Relaxed structures from a DFT study of CF3 adsorbed on bare monoclinic ZrO2(-111)

They can include metastable forms and reference structures, such as a clean host or a free molecule. Learned potentials proposed many of the starting structures, and made any amorphous part.

A slab (CF3O72Zr36, net moment 1 μB), relaxed in r2SCAN+rVV10 with the first 36 atoms held:
112
Lattice="11.9703 0 0 -4.9808 11.1149 0 0 0 26" pbc="T T F"
O 8.003 3.232 5
O 2.352 6.937 5
O -3.298 10.642 5
O 10.682 0.442 5.446
O 5.032 4.147 5.446
O -0.619 7.852 5.446
O 4.436 0.532 5.537
O -1.214 4.237 5.537
O 5.106 7.942 5.537
O 8.232 0.659 5.926
Zr 9.528 2.347 5.899
O 2.582 4.364 5.926
Zr 3.877 6.052 5.899
O -3.069 8.069 5.926
Zr -1.773 9.757 5.899
O 1.8 2.027 6.142
O 8.12 5.732 6.142
O 2.47 9.437 6.142
Zr 3.832 2.599 6.155
Zr -1.819 6.304 6.155
Zr 4.501 10.009 6.155
Zr 6.307 0.128 6.431
Zr 0.589 0.353 6.428
Zr 0.657 3.833 6.431
Zr 6.909 4.058 6.428
Zr 6.976 7.538 6.431
Zr 1.258 7.763 6.428
O 5.876 2.143 6.948
O 0.226 5.848 6.948
O 6.546 9.553 6.948
O -0.562 2.257 7.149
O 5.758 5.962 7.149
O 0.108 9.667 7.149
O 8.593 3.098 7.498
O 2.943 6.803 7.498
O -2.708 10.508 7.498
O 3.776 2.965 8.133
O -1.879 6.651 8.138
O 4.441 10.367 8.144
O 6.699 0.209 8.515
O 1.044 3.917 8.518
O 7.361 7.635 8.508
O 0.248 0.312 8.737
O 6.547 4.011 8.738
O 0.919 7.72 8.738
Zr 6.203 9.487 9.047
Zr 5.551 2.066 9.057
Zr -0.108 5.772 9.051
O 4.255 0.464 9.178
O -1.386 4.173 9.243
O 4.912 7.888 9.197
Zr -0.298 2.302 9.326
Zr 6.05 6.007 9.294
Zr 0.398 9.705 9.291
Zr 8.588 3.6 9.505
Zr 2.965 7.317 9.526
Zr -2.673 10.995 9.478
O 9.73 1.722 9.575
O 4.101 5.429 9.631
O -1.559 9.135 9.592
Zr 2.81 3.85 9.742
Zr 8.445 0.142 9.786
Zr -2.859 7.534 9.757
O 1.788 1.883 10.07
O 8.096 5.604 10.06
O 2.452 9.302 10.095
O 7.3 1.983 10.303
O 1.647 5.689 10.305
O -3.998 9.396 10.299
O 4.51 2.881 10.656
O -1.077 6.684 10.65
O 5.261 10.38 10.675
O 6.094 6.601 11.293
O 0.428 10.232 11.322
O -0.266 2.665 11.408
O 8.989 3.65 11.587
O -2.381 11.069 11.619
O 3.227 7.341 11.673
O 8.131 0.062 11.889
O 2.443 3.737 11.853
O -3.176 7.471 11.86
Zr 1.548 1.743 12.21
O 6.479 3.924 12.359
Zr 7.735 5.557 12.394
Zr 2.008 5.742 12.405
Zr 2.128 9.247 12.381
Zr -3.602 9.479 12.381
Zr 7.695 2.107 12.457
Zr 4.519 3.332 12.627
Zr -1.13 7.005 12.631
O 0.9 7.55 12.734
Zr 5.21 10.72 12.658
O 0.296 0.195 12.751
O 0.043 5.176 12.758
Zr -1.395 3.582 12.888
Zr 5.127 7.269 12.891
O 6.463 8.957 12.911
Zr -0.479 10.971 12.936
O 5.782 1.605 13.014
O 9.705 1.608 13.235
O 3.947 5.359 13.207
O 3.293 1.733 13.337
O -1.729 9.112 13.259
O -2.346 5.504 13.356
O 3.997 9.156 13.352
O 6.627 6.34 13.81
O 1.035 10.084 13.815
O 0.485 2.717 13.966
F 1.804 4.37 14.735
C 0.827 3.405 14.998
F -0.249 4.118 15.477
F 1.314 2.7 16.021

A slab (CF3O72Zr36, net moment 1 μB), relaxed in r2SCAN+rVV10 with the first 36 atoms held:
112
Lattice="11.9703 0 0 -4.9808 11.1149 0 0 0 26" pbc="T T F"
O 8.003 3.232 5
O 2.352 6.937 5
O -3.298 10.642 5
O 10.682 0.442 5.446
O 5.032 4.147 5.446
O -0.619 7.852 5.446
O 4.436 0.532 5.537
O -1.214 4.237 5.537
O 5.106 7.942 5.537
O 8.232 0.659 5.926
Zr 9.528 2.347 5.899
O 2.582 4.364 5.926
Zr 3.877 6.052 5.899
O -3.069 8.069 5.926
Zr -1.773 9.757 5.899
O 1.8 2.027 6.142
O 8.12 5.732 6.142
O 2.47 9.437 6.142
Zr 3.832 2.599 6.155
Zr -1.819 6.304 6.155
Zr 4.501 10.009 6.155
Zr 6.307 0.128 6.431
Zr 0.589 0.353 6.428
Zr 0.657 3.833 6.431
Zr 6.909 4.058 6.428
Zr 6.976 7.538 6.431
Zr 1.258 7.763 6.428
O 5.876 2.143 6.948
O 0.226 5.848 6.948
O 6.546 9.553 6.948
O -0.562 2.257 7.149
O 5.758 5.962 7.149
O 0.108 9.667 7.149
O 8.593 3.098 7.498
O 2.943 6.803 7.498
O -2.708 10.508 7.498
O 3.776 2.958 8.138
O -1.884 6.63 8.142
O 4.442 10.364 8.139
O 6.692 0.214 8.513
O 1.04 3.919 8.521
O 7.36 7.628 8.509
O 0.25 0.305 8.735
O 6.559 4.008 8.736
O 0.911 7.709 8.733
Zr 6.206 9.482 9.05
Zr 5.533 2.07 9.051
Zr -0.106 5.771 9.056
O 4.258 0.466 9.21
O 4.916 7.888 9.211
Zr -0.285 2.289 9.339
O -1.387 4.17 9.294
Zr 6.046 6 9.286
Zr 0.395 9.697 9.29
Zr 8.608 3.602 9.515
Zr 2.962 7.309 9.523
Zr -2.68 10.993 9.481
O 9.719 1.728 9.593
O 4.094 5.432 9.603
O -1.57 9.132 9.569
Zr 8.445 0.127 9.758
Zr 2.802 3.85 9.757
Zr -2.856 7.537 9.757
O 1.825 1.882 10.06
O 8.098 5.594 10.069
O 2.445 9.293 10.07
O 7.289 1.983 10.306
O 1.645 5.686 10.314
O -4.007 9.396 10.297
O 4.554 2.939 10.672
O -1.069 6.7 10.654
O 5.248 10.383 10.667
O 6.068 6.53 11.299
O 0.391 10.162 11.325
O -0.243 2.615 11.392
O -2.41 11.053 11.629
O 8.867 3.646 11.691
O 3.225 7.341 11.671
O 8.077 0.027 11.841
O -3.19 7.476 11.844
O 2.441 3.732 11.86
Zr 1.517 1.731 12.219
Zr 7.66 2.035 12.388
Zr 7.714 5.561 12.38
Zr 2.023 5.742 12.42
Zr 2.104 9.228 12.378
Zr -3.627 9.471 12.388
O 6.514 3.87 12.618
Zr -1.136 7.017 12.637
Zr 4.503 3.305 12.655
O 0.902 7.551 12.739
Zr 5.178 10.726 12.652
O 0.268 0.186 12.795
O 0.062 5.215 12.806
O 5.75 1.532 12.925
Zr -1.343 3.662 12.857
Zr 5.116 7.267 12.895
O 6.432 8.946 12.857
Zr -0.507 10.937 12.937
O 9.564 1.589 13.196
O 3.96 5.363 13.206
O 3.29 1.721 13.344
O -2.374 5.512 13.334
O -1.755 9.094 13.276
O 3.982 9.167 13.352
O 6.634 6.379 13.806
O 1.019 10.073 13.816
O 0.493 2.757 13.961
F 1.944 4.319 14.682
C 0.964 3.355 15.005
F 0.021 4.05 15.68
F 1.573 2.547 15.88

A slab (CF3O72Zr36, net moment 1 μB), relaxed in r2SCAN+rVV10 with the first 36 atoms held:
112
Lattice="11.9703 0 0 -4.9808 11.1149 0 0 0 26" pbc="T T F"
O 8.003 3.232 5
O 2.352 6.937 5
O -3.298 10.642 5
O 10.682 0.442 5.446
O 5.032 4.147 5.446
O -0.619 7.852 5.446
O 4.436 0.532 5.537
O -1.214 4.237 5.537
O 5.106 7.942 5.537
O 8.232 0.659 5.926
Zr 9.528 2.347 5.899
O 2.582 4.364 5.926
Zr 3.877 6.052 5.899
O -3.069 8.069 5.926
Zr -1.773 9.757 5.899
O 1.8 2.027 6.142
O 8.12 5.732 6.142
O 2.47 9.437 6.142
Zr 3.832 2.599 6.155
Zr -1.819 6.304 6.155
Zr 4.501 10.009 6.155
Zr 6.307 0.128 6.431
Zr 0.589 0.353 6.428
Zr 0.657 3.833 6.431
Zr 6.909 4.058 6.428
Zr 6.976 7.538 6.431
Zr 1.258 7.763 6.428
O 5.876 2.143 6.948
O 0.226 5.848 6.948
O 6.546 9.553 6.948
O -0.562 2.257 7.149
O 5.758 5.962 7.149
O 0.108 9.667 7.149
O 8.593 3.098 7.498
O 2.943 6.803 7.498
O -2.708 10.508 7.498
O 3.776 2.969 8.125
O -1.874 6.654 8.139
O 4.444 10.385 8.142
O 6.7 0.207 8.512
O 1.037 3.918 8.513
O 7.367 7.628 8.509
O 0.247 0.312 8.737
O 6.556 4.01 8.736
O 0.921 7.721 8.737
Zr -0.11 5.772 9.049
Zr 6.202 9.489 9.046
Zr 5.56 2.064 9.056
O 4.257 0.463 9.18
O -1.4 4.177 9.238
O 4.915 7.889 9.168
Zr -0.29 2.304 9.312
Zr 6.051 6.002 9.29
Zr 0.401 9.704 9.289
Zr 8.596 3.586 9.528
Zr 2.973 7.33 9.517
Zr -2.671 10.999 9.483
O 9.746 1.727 9.605
O 4.104 5.435 9.633
O -1.56 9.128 9.591
Zr 2.809 3.851 9.727
Zr 8.439 0.151 9.79
Zr -2.855 7.536 9.755
O 1.787 1.882 10.067
O 8.107 5.587 10.069
O 2.462 9.315 10.088
O 7.305 1.982 10.29
O 1.65 5.694 10.29
O -3.999 9.398 10.293
O 4.494 2.885 10.627
O -1.067 6.663 10.666
O 5.242 10.362 10.672
O 6.107 6.633 11.277
O 0.423 10.205 11.311
O -0.219 2.786 11.363
O -2.366 11.064 11.623
O 8.958 3.628 11.698
O 3.257 7.356 11.653
O 2.463 3.755 11.839
O -3.178 7.472 11.847
O 8.115 0.085 11.905
Zr 1.547 1.768 12.227
O 6.464 3.933 12.277
Zr 7.735 5.554 12.352
Zr 2.037 5.768 12.369
Zr 2.128 9.26 12.381
Zr -3.597 9.474 12.373
Zr 7.701 2.099 12.522
Zr 4.521 3.329 12.593
Zr -1.125 7.019 12.642
Zr 5.222 10.726 12.648
O 0.294 0.194 12.679
O 0.907 7.57 12.682
O 5.737 1.574 12.848
Zr -1.264 3.584 12.916
O 0.123 5.196 12.914
Zr 5.139 7.283 12.89
O 6.477 8.96 12.936
Zr -0.485 10.981 12.909
O 9.78 1.605 13.157
O 3.908 5.374 13.24
O 3.295 1.746 13.335
O -2.331 5.485 13.288
O -1.729 9.081 13.257
O 4.003 9.162 13.35
F 0.499 2.669 13.82
O 6.627 6.323 13.785
O 1.031 10.1 13.807
F 7.794 2.909 14.38
O 10.278 3.502 15.235
C 9.383 3.006 15.84
F 9.298 1.748 16.183
